First-principles data

According to MACE-MPA-0 (machine-learned potential), GeMgO$_{8}$Zn$_{5}$ (Immm) has a mean atomic volume of 10.7 Å^3/atom.

At the B3PW91 level, Al$_{4}$As$_{4}$CdSe (R3m) shows a calculated bandgap of 2.73 eV.

According to r2SCAN, CoTa$_{2}$ (I4/mcm) has an enthalpy of formation of -0.19 eV/atom.

According to r2SCAN, Rb2SnGeSbBi (Cm) has a Voigt–Reuss–Hill shear modulus of 14.40 GPa, a VRH Young's modulus of 36.02 GPa, a highest Γ-point phonon frequency of the simulation cell of 194.8 cm⁻¹, an alloy formation enthalpy from the P3m1 parent compounds Rb$_{2}$Sn$_{2}$SbBi and Rb$_{2}$Ge$_{2}$SbBi of 8.269 meV/atom, a Poisson's ratio ν$_{H}$ in the Hill approximation of 0.251 and a longitudinal sound speed in the polycrystalline material of 2.919 km/s.

According to rSCAN, YZr$_{2}$ (R$\bar{3}$m) has a mean atomic volume of 26.1 Å^3/atom.

At the DSH+SOC level, AsK$_{3}$O$_{9}$Ta$_{2}$ (P$\bar{3}$m1) shows a calculated lowest direct band-gap energy E$_{dir}$ of 5.576 eV.

According to HSE06, Ag$_{3}$Ru$_{3}$W$_{2}$ (Amm2) has a calculated bandgap of 0.00 eV.

At the HSE06 level, ordered WNbS$_{0.5}$Se$_{3.5}$ (P3m1) (remark: doubtful: it includes the strain energy of another functional's geometry) shows an enthalpy of formation of -0.81 eV/atom.

According to LDA, MnCu2Al Heusler alloy (Fm-3m) has a magnetic moment per atom of 0.81 μ_B/atom. Measurements on it find a saturation moment per atom of 0.9 μB.

According to LMBJ, ordered Ba$_{0.5}$Sr$_{0.5}$ZrO$_{3}$ (Imm2) has a m$_{e}$* of 0.77 m_0.

At the HSE06+BSE level, t-HfO$_{2}$ ((110) plane strained biaxially by +1.5%) shows a refractive index at 589 nm including excitonic effects of 2.254. As measured, unstrained HfO2 (phase not stated) has a refractive index of 1.95 (infrared).

According to PBEsol, Ni$_{4}$RuTa (F$\bar{4}$3m) has an enthalpy of formation of -0.21 eV/atom.

At the rVV10 level, S$_{2}$Se$_{4}$Sn$_{2}$Zr (P$\bar{3}$m1) (using the Sn$_{2}$TiS$_{2}$Se$_{4}$ cell parameters) (remark: without LO-TO splitting) shows a highest optical phonon frequency at Γ of 305 cm⁻¹.

According to r2SCAN, MoTaNb2W4 (C2/m) has a mean atomic volume of 16.5 Å^3/atom.

According to r2SCAN, NiSn$_{4}$ (I4/mmm) has a lowest zone-centre optic mode frequency (negative when imaginary) of 31.33 cm⁻¹.

At the rVV10 level, S$_{5}$SeTaTi$_{2}$ (P3m1) shows a lowest zone-centre optic mode frequency (negative when imaginary) of 18.75 cm⁻¹.

According to HSE06, AlGa$_{2}$PSb$_{2}$ (I$\bar{4}$m2) (using the Ga$_{2}$AlAsSb$_{2}$ cell parameters) has a lowest zone-centre optic mode frequency (negative when imaginary) of 46.13 cm⁻¹.

According to LDA, Bi$_{2}$Se$_{5}$ (C2/m) has a mean atomic volume of 26.3 Å^3/atom.

According to r2SCAN+D3(BJ)-ATM, pyrochlore Ca$_{2}$O$_{7}$Ta$_{2}$ has a lowest zone-centre optic mode frequency (negative when imaginary) of 55.89 cm⁻¹, a direction-averaged optical dielectric constant of 4.497, a n$_{∞}$ (orientational average) of 2.120 and a signed birefringence (n$_{ε}$ − n$_{ω}$) of 0.000.

According to mBEEF, Cs2KMoF6 (Fm-3m) has a magnetic moment per atom of 0.30 μ_B/atom.

At the HSE06 level, AlNiPt$_{2}$ (P4/mmm) (remark: doubtful) shows a highest Γ-point phonon frequency of the simulation cell of 279.8 cm⁻¹.

According to r2SCAN-L, B$_{8}$Ta$_{3}$Zn (P6/mmm) has a density of states N(E) averaged over approximately E$_{F}$ ± 0.4 eV of 0.243 states/eV per atom.

At the r2SCAN level, CCs$_{2}$N$_{2}$ (C2/m) shows a lowest zone-centre optic mode frequency (negative when imaginary) of 41.88 cm⁻¹.

At the WC level, Al$_{2}$InNP$_{2}$ (I$\bar{4}$m2) (remark: doubtful: it includes the strain energy of another functional's geometry) shows an enthalpy of formation of -0.52 eV/atom.

According to HSEsol, Pt$_{4}$Ti$_{3}$ (I4/mmm) (ε_[100] = -0.8%, uniaxial) has a density of states N(E) averaged over approximately E$_{F}$ ± 0.2 eV of 0.495 states/eV per atom, an energy difference ΔE with respect to the unstrained lattice of 0.350 meV/atom and a uniaxial stress (tension positive) of -0.865 GPa.

According to PBEsol, CdInSSb (R3m) has a mean atomic volume of 29.7 Å^3/atom.

According to r2SCAN, ScZnRhO4 (Imma) (+1.5% biaxial strain in the (100) plane) has a longest Rh bond length in the first coordination shell of 2.080 Å and a strain perpendicular to the (100) plane of -1.356 %.

According to r2SCAN, BaO$_{18}$Pb$_{2}$V$_{6}$ (C2) (remark: doubtful: the cell and its end members may not have kept one structure) has an alloy formation enthalpy from the C222 parent compounds BaV$_{2}$O$_{6}$ and PbV$_{2}$O$_{6}$ of -0.209 meV/atom.

According to PBEsol, C$_{3}$Si$_{2}$Ti (P3m1) has an enthalpy of formation of -0.14 eV/atom.

According to r2SCAN, Mg$_{6}$Pd$_{2}$Zn (P$\bar{3}$m1) has a density of states N(E) averaged over approximately E$_{F}$ ± 0.2 eV of 0.282 states/eV per atom.

At the PBEsol level, ordered K$_{2}$S$_{0.5}$Se$_{0.5}$ (R$\bar{3}$m) shows a mean atomic volume of 34.8 Å^3/atom.

According to HSE06, CGe$_{3}$Si$_{3}$Sn (P3m1) has a density of states N(E) averaged over approximately E$_{F}$ ± 0.2 eV of 0.017 states/eV per atom, a Voigt–Reuss–Hill shear modulus of 66.45 GPa, a VRH Young's modulus of 161.0 GPa, an elastic constant C$_{11}$ of 190.9 GPa, an elastic constant C$_{12}$ of 49.98 GPa and an elastic constant C$_{13}$ of 31.35 GPa.